Calculated properties

When MgZn2S2Se [P3m1, #156] is calculated with DFT (PBE), the lattice parameter a is 3.980 angstrom, the unit-cell edge length c is 9.739 angstrom, the mass density is 3.706 g/cm3, the mean NN distance is 2.406 angstrom, the shortest Mg–neighbor distance in the first coordination shell is 2.441 angstrom and the longest Mg–neighbour distance in the first coordination sphere is 2.472 angstrom.